At the SCAN level, Cu₃Rh in Pmmm, No. 47 shows a calculated band-gap energy of 0.00 eV.
At the B1WC level, InCsBr₂ in R3̄m, No. 166 (+2.25% (0001) biaxial strain) shows a calculated band-gap energy of 3.27 eV.
According to r²SCAN+D3(BJ)-ATM, LaBa₂AsO₆ in C2/m, No. 12 has a calculated band-gap energy of 4.60 eV.
At the hybrid DFT (HSE06) level, CuGaS2 in R-3m shows a calculated band-gap energy of 1.60 eV. As measured, CuGaS2 (chalcopyrite, I-42d) has a band gap of 2.44 eV.
According to LDA (VWN), SnCdAu₂SeTe₃ in Cm, No. 8 has a calculated band-gap energy of 0.00 eV.
At the RS-DDH level, AgZrPO5 in C2/c shows a calculated band-gap energy of 5.65 eV.
According to DFT (PBEsol), Ag₂BaAs₄ in Fddd, No. 70 has a calculated band-gap energy of 0.00 eV.
According to DFT (LDA), PdPtAgHf in Pmmm, No. 47 has a calculated band-gap energy of 0.00 eV.